Within rev-vdW-DF2, the band of the O-H stretch of hydrogen-bonded OH bonded to Ga and In (the higher in wavenumber of 2 such; one mode per cell) at the reacting site before the step O-H* + O-WF5* → (O)2WF4* + HF (earlier: WF6 binds at O-H and loses F as HF) on amorphous InGaZnO₄ with a surface OH density of 6.9 nm⁻² (cell covering 1.2 square nanometres) (remark: one small patch, and a learned potential made the glass) is found to have an average length of the stretching bonds of 0.983 Å.
Within r2SCAN, a Ge dangling bond (backed by two O and one Ge) with added OH near the interface of GeO2 on Ge(001) (model 2) (z = 1.2 Å into amorphous GeO₂, with z = 0 at interface 1) (remark: one site in one model; the site was built around H, so may be tight; a lower structure may be missing; not checked against measurements) is found to have a ΔE_rxn for passivation against O₂ and H₂ molecules at a mid-gap EF of Ge (negative exothermic) of -3.69 eV and a reaction energy for passivation by H₂O with release of 1/2 H₂ (EF at Ge mid-gap, negative = exothermic) of -1.20 eV.
SiH₃N(CH₃)₂* → SiH₂N(CH₃)₂* + H* on Ta-precovered, Si-terminated TaSi₂(101̄2) (17.7 Ta/nm²) (1.53 nm² of surface per periodic cell) was studied in optB88-vdW//rev-vdW-DF2 (remark: the same calculation in rev-vdW-DF2 missed its lab check on clean surfaces' barriers; an adsorbed state may be short-lived; it may split as it lands; the layer has a lower arrangement that the search missed), where its activation barrier relative to the adsorbed reactant equals 0.23 eV.
Within LAK on r2SCAN geometries, an O atom (bonded to 4 Zn; 3.94 Å from the defect) at an O vacancy (charge +2; the missing O was bonded to 1 Ga and 3 Zn; nearest metals Zn at 2.2 Å, Ga at 2.3 Å, Zn at 2.5 Å, Zn at 2.6 Å and Ga at 3.1 Å) in amorphous mixed oxide of indium, gallium and zinc in the atomic proportions 1:3:6 (remark: such values missed their lab check; a learned potential made the glass; includes a lasting rearrangement of the glass; the sign means little, as η is near 1) is found to have a ¹⁷O NMR quadrupolar coupling parameter C_Q of -1.55 MHz.